Simulation summary

With TPSS, we obtain for HfTiO4 (I41md) (+2.25% biaxial strain in the (001) plane, other dimensions held) a hole effective mass (harmonic mean over directions) of 2.812 m0, an elastic strain energy of 14.23 meV per atom and an average in-plane stress (tensile positive) of 8.882 GPa.
Calculations on ordered Na0.5Li0.5LaHf2O6 (P1, No. 1) with PBEsol+U (remark: doubtful) yield a hole effective mass (harmonic mean over directions) of 2.381 m0.
Calculations on Ga3AlP2Sb2 (Amm2) with GGA-PBEsol (remark: doubtful: the gap is so narrow that the bands may be inverted) yield a hole effective mass (harmonic mean over directions) of 0.087 m0.
Calculations on GaLiSTe (R3m, No. 160) with GGA-PBEsol yield a hole effective mass (harmonic mean over directions) of 0.309 m0.
As measured, GaSb (F-43m) has a hole mass of 0.4 m_e (cubic). Calculations on gallium antimonide-I with mBJ yield a hole effective mass (harmonic mean over directions) of 0.076 m0.
Calculations on cubic SrTiO3 (Pm-3m) (+2% biaxial strain in the (001) plane) with DFT-LDA (remark: doubtful) yield a hole effective mass (harmonic mean over directions) of 1.218 m0.
With r2SCAN+D3(BJ)-ATM, we obtain for MoSeTe (R3m, No. 160) a hole effective mass (harmonic mean over directions) of 1.101 m0, a polycrystalline shear modulus in the Voigt-Reuss-Hill approximation of 29.75 GPa, an isotropic Young's modulus in the Voigt–Reuss–Hill (VRH) scheme of 72.46 GPa, an elastic stiffness coefficient c11 of 153.2 GPa and an elastic stiffness coefficient c12 of 37.50 GPa.
With revTPSS, we obtain for ordered Sn0.5Ge0.5O2 (Pnc2, No. 30) (+3% biaxial strain parallel to (001)) (remark: doubtful) a hole effective mass (harmonic mean over directions) of 1.724 m0.
With optB88-vdW, we obtain for KCsHCl (P4mm, No. 99) (under uniaxial strain of -1.2% in the [001] direction) a hole effective mass (harmonic mean over directions) of 1.287 m0, an elastic strain energy of 0.430 meV per atom and a σ (uniaxial, tension positive) of -0.360 GPa.
With r²SCAN, we obtain for MgPb2Se2Te (P-3m1, No. 164) (under uniaxial strain of +2.4% in the [0001] direction) a hole effective mass (harmonic mean over directions) of 0.238 m0, an elastic strain energy of 2.964 meV per atom and a σ (uniaxial, tension positive) of 1.447 GPa.
With GGA-PBEsol, we obtain for Ge2SnTiO6 (P4/mmm, No. 123) a hole effective mass (harmonic mean over directions) of 1.328 m0.
Calculations on ScPb2NbO6 (Pmm2) (-2% biaxial strain in the (010) plane) with GGA-PBE yield a hole effective mass (harmonic mean over directions) of 0.466 m0.
With vdW-DF, we obtain for PbCl2-type tin(II) chloride (+4.5% biaxial strain parallel to (100)) a hole effective mass (harmonic mean over directions) of 1.614 m0, an elastic strain energy of 10.27 meV per atom and an average in-plane stress (tensile positive) of 1.153 GPa.
With r²SCAN, we obtain for ordered Ba0.5Ca0.5HfO3 (Fm-3m, No. 225) (remark: doubtful) a hole effective mass (harmonic mean over directions) of 1.306 m0.
Calculations on Y2GeSiO7 (C2/m) (-3% uniaxial strain along [100], other dimensions held) with GGA-PBEsol (remark: doubtful) yield a hole effective mass (harmonic mean over directions) of 3.175 m0.
With revTPSS, we obtain for ordered Cd0.25Zn0.75S0.25Se0.75 (R3m, No. 160) (under uniaxial strain of +2% in the [1-100] direction) a hole effective mass (harmonic mean over directions) of 0.282 m0.
With GGA-PBEsol, we obtain for TiGeSiO6 (P2, No. 3) (under uniaxial strain of -2.4% in the [001] direction) a hole effective mass (harmonic mean over directions) of 2.380 m0, an elastic strain energy of 2.296 meV per atom and a σ (uniaxial, tension positive) of -1.708 GPa.
Calculations on AlB3N4 (Imm2, No. 44) (at a pressure of 1.5 GPa) with GFN1-xTB (tight binding) (remark: doubtful: it relaxed to a cell whose proportions differ from the given one's by over 8%) yield a hole effective mass (harmonic mean over directions) of 1.342 m0.
Calculations on zirconium(IV) chloride (ZrCl4) (P2/c, No. 13) with r²SCAN (remark: doubtful) yield a hole effective mass (harmonic mean over directions) of 1.820 m0.
Calculations on YAgCs2Cl6 (Fm-3m, No. 225) (+4.5% [001] uniaxial strain, lateral dimensions fixed) with GGA-PBEsol yield a hole effective mass (harmonic mean over directions) of 0.826 m0, an elastic strain energy of 6.078 meV per atom and a σ (uniaxial, tension positive) of 1.399 GPa.
With GGA-PBEsol, we obtain for ordered Mg0.375Zn0.625O (Pm, No. 6) (under uniaxial strain of +2% in the [001] direction) a hole effective mass (harmonic mean over directions) of 0.784 m0, an elastic strain energy of 1.583 meV per atom and a σ (uniaxial, tension positive) of 2.295 GPa.
Calculations on TiSnPb2O6 (R3m, No. 160) with DFT-LDA yield a hole effective mass (harmonic mean over directions) of 0.868 m0.
With r²SCAN, we obtain for Zn4Cd3SnO8 (Cm, No. 8) a hole effective mass (harmonic mean over directions) of 1.039 m0.
With GLLB-SC, we obtain for ordered Hf0.75Zr0.25O2 (P-4m2, No. 115) (+3% biaxial strain parallel to (110)) (remark: doubtful) a hole effective mass (harmonic mean over directions) of 1.623 m0.